AlC2Ti3 (#194)
functional: r2SCAN+DMFT at 600 K with a fixed double counting, paramagnetic
DMFT bandgap Eg in the PM phase: 0.0 eV
DMFT mass enhancement 1/Z: 1.10
maximum DMFT instantaneous local moment √⟨m_z²⟩: 1.52 μB
maximum single-axis long-lived local moment of the paramagnetic phase from DMFT: 0.00 μB
measured: band gap = 0 eV (MAX phase, a metal, no gap)

Ge2Sb2Ti5 (#64)
functional: r2SCAN+DMFT at 600 K with a fixed double counting, paramagnetic
DMFT bandgap Eg in the PM phase: 0.0 eV
DMFT mass enhancement 1/Z: 1.24
DMFT electronic specific heat coefficient per formula unit: 14.3 mJ/(mol K²)
maximum DMFT instantaneous local moment √⟨m_z²⟩: 1.64 μB
maximum single-axis long-lived local moment of the paramagnetic phase from DMFT: 0.17 μB